NaLuCl4 [Pbcn, no. 60] by r2SCAN+rVV10 -> upper limit of the phonon spectrum 305 cm^-1, frequency of the uppermost LO branch as q → 0 305 cm^-1, average phonon frequency 152 cm^-1, θD (from mean phonon frequency) 292 K, largest gap in the vibrational density of states (VDOS) 0 cm^-1, phonon zero-point energy EZP 28.3 meV/atom
La3Pd4Si4 [Immm] by r²SCAN -> plasma frequency along the a axis 4.0 eV, ħω_p,b 3.7 eV, c-axis plasma frequency 2.8 eV